Q: What does LAK on r²SCAN geometries give for an O atom (bonded to 2 In and 2 Zn; 3.58 Å from the defect) at interstitial H (charge +1; as a hydroxyl; nearest metals In at 2.5 Å, In at 2.7 Å, In at 2.7 Å, Zn at 2.7 Å and Ga at 2.7 Å) in a-InGaZnO4 (cooling rate 3 K/ps) (remark: such values missed their lab check; a learned potential made the glass; the sign means little, as η is near 1)?
A: The quadrupole coupling C_Q of ¹⁷O is 1.88 MHz.